Simulation summary

Compound	Space group	Method	Permittivity at 633 nm (ε1)	Permittivity at 633 nm (ε2)
Ca2AlSn	P2_1/m	r2SCAN meta-GGA	3.7	17